Simulation summary

In2Cr2F7 in Cmmm by r2SCAN+U -> magnetic moment 0.0 μB per atom
Pt3RhZn4 in P4/mmm, No. 123 by DFT (r2SCAN) -> calculated band gap in the presence of spin-orbit coupling 0.00 eV
Mg3In4Ga in I4/mmm by DFT (r2SCAN) -> minimum magnesium–indium bond distance d_min 3.14 Å, minimum indium–gallium bond distance d_min 3.16 Å
F6GeNaRb in P312, No. 149 by DFT (r2SCAN) -> formation energy relative to the convex hull 22 meV/atom, atomisation energy per atom 4.17 eV atom⁻¹, mass density 3.15 g cm⁻³
chromium diphosphide (CrP2) in Cmc2_1, No. 36 by DFT (r2SCAN) -> shortest P–P distance 2.16 Å, minimum chromium–phosphorus bond distance d_min 2.34 Å
NbPd5Pt6 in Immm, No. 71 by DFT (r2SCAN) -> calculated band gap in the presence of spin-orbit coupling 0.00 eV
Ta7Ir6B8 in P6/m by DFT (r2SCAN) -> V/N 12 A^3/atom
Au2Yb in I4/mmm, No. 139 by DFT (r2SCAN) -> shear modulus G 31.0 GPa, Young's modulus 83.2 GPa, negative ratio of transverse to axial strain 0.34, mass density 15.1 g cm⁻³, modulus of hydrostatic compression 85.8 GPa, elastic anisotropy (universal index) 0.91
HgK4Sb2 in R-3m, No. 166 by r2SCAN+rVV10 shifted to the HSE06 gap -> ordinary refractive index at 589 nm 2.50, n (E ∥ c, λ = 589 nm) 4.36
Ir2PdZn6 in P-31m, No. 162 by DFT (r2SCAN) -> magnitude of the Zn quadrupole coupling constant 10.3 MHz, highest-frequency Zn NQR line 2.82 MHz
RhSnTa6 in Pm-3, No. 200 by DFT (r2SCAN) -> density of states at the Fermi energy including spin-orbit interaction 0.96 per eV per atom
Mo2NbW in Immm, No. 71 by DFT (r2SCAN) -> average Bader volume of Nb 14.1 Å^3, average Bader volume of W 18.1 Å^3, average Bader volume of Mo 16.4 Å^3
Br8Li5Mn in Cmmm, No. 65 by r2SCAN+U -> splitting between the top valence band and the next same-spin band 0.25 eV
Sc3Y13 in Amm2, No. 38 by DFT (r2SCAN) -> second-order elastic constant C44 27.2 GPa, second-order elastic constant C55 26.7 GPa, second-order elastic constant C66 27.8 GPa
Br9P2Rb3 in P-3m1, No. 164 by r2SCAN+rVV10 -> V/N 31 A^3/atom
AsGeNiZr in P4/nmm, No. 129 by DFT (r2SCAN) -> V/N 16 A^3/atom
Ba2Ga4Ge3Pd in P-4m2, No. 115 by DFT (r2SCAN) -> ε_2^inter(3 eV) 15, ε_2^inter(5 eV) 7.3
LaS2Tl in R-3m, No. 166 by hybrid DFT (HSE06) -> calculated electronic band gap 2.6 eV
AuGe4Pt3Sr2 in P-4m2, No. 115 by DFT (r2SCAN) -> density of states at the Fermi energy including spin-orbit interaction 0.40 per eV per atom
Cu2La3Si4Zn2 in Immm, No. 71 by DFT (r2SCAN) -> magnitude of the Zn quadrupole coupling constant 9.96 MHz, highest-frequency Zn NQR line 2.95 MHz
Al3CoHf in Pnma, No. 62 by DFT (r2SCAN) -> V_zz at the Hf nucleus 13.3 ×10²¹ V/m², asymmetry parameter η of the Hf EFG tensor 0.01, magnitude of the Hf quadrupole coupling constant 1087 MHz, highest-frequency Hf NQR line 233 MHz, V_zz at the Co nucleus 2.69 ×10²¹ V/m², asymmetry parameter η of the Co EFG tensor 0.08
Ba2Ir3NiSn4 in P-4m2, No. 115 by DFT (r2SCAN) -> minimum iridium–tin bond distance d_min 2.65 Å, minimum nickel–tin bond distance d_min 2.65 Å, minimum barium–nickel bond distance d_min 3.49 Å
Cr2Si6Ti in C222, No. 21 by DFT (r2SCAN) -> DOS at E_F 0.25 per eV per atom
C12H22Br2 in C2/c, No. 15 by r2SCAN+rVV10 -> hydrostatic pressure coefficient of the energy gap -157 meV/GPa, calculated band-gap deformation potential dE_g/d ln V 1.93 eV, calculated logarithmic volume derivative of the minimum direct bandgap 1.93 eV, modulus of hydrostatic compression 12.3 GPa